Simulation summary

According to r²SCAN, monoclinic MoLiAs2O7 [#5] has a volume of 12.4 Å³ per atom. According to HSE06, trigonal Mn2Bi2Se5 [#164] has a calculated minimum direct band gap of 1.58 eV. At the HSE06 level, matlockite-type samarium oxychloride (remark: 4f levels left out) shows a calculated minimum direct band gap of 6.16 eV. According to PBE, monoclinic SrSi2O5 [#15] (spin polarisation off) has a formation energy per atom of -2.77 eV atom⁻¹. According to r²SCAN, orthorhombic SrRbCl3 [#62] has a volume of 33.5 Å³ per atom. At the PET-MAD, harmonic (on a structure that the potential relaxed and DFT didn't) level, orthorhombic Re3SiAs6 [#42] (element: Si) shows a frequency of the softest zone-centre optic mode with a machine-learning interatomic potential (negative when imaginary) of 105 1/cm, a highest Γ-point phonon frequency without LO-TO splitting (machine-learning potential) of 308 1/cm, a lowest phonon frequency at cell-doubling wavevectors from a machine-learning potential (negative if imaginary) of 68 1/cm, a MLIP minimum phonon frequency ω_min (negative if imaginary, otherwise 0) of 0 1/cm, an upper limit of the phonon spectrum predicted by an ML potential of 308 1/cm and a MLIP-predicted mean phonon wavenumber of 184 1/cm. According to PBE, tetragonal PtIrErSi2 [#129] has a volume of 16.9 Å³ per atom. At the r²SCAN+rVV10 level, CsGaB2O5 [Fdd2] shows a formation energy per atom of -2.42 eV atom⁻¹.